orthorhombic Ni5 Sn1(100) surface (Cmmm), 3.7 Å slab by BEEF-vdW (remark: doubtful: it includes the strain energy of another functional's geometry) → surface energy 1.66 J/m²
tetragonal ordered Hf0.75Zr0.25C (P4/mmm) by r2SCAN → electronic DOS in a window of about ±0.2 eV centered on the Fermi energy 0.124 states/eV per atom
trigonal Cu2 In3 Y3 (P31m) by WC → electronic DOS in a window of about ±0.4 eV centered on the Fermi energy 0.664 states/eV per atom
HgZn2S3 (Imm2), (100) surface, 7.8 Å film by LDA → ionization potential (IP) 6.18 eV